First-principles data

Q: What does r2SCAN give for the (10-10) surface of Al2Cu in P-3m1 (9.8 Å film) (remark: doubtful)?
A: The electronic density of states near the Fermi level (within about 0.2 eV) is 0.330 states/eV per atom.

Q: What does WC give for TiVGeSi3 in C2, no. 5?
A: The electronic density of states near the Fermi level (within about 0.2 eV) is 0.345 states/eV per atom.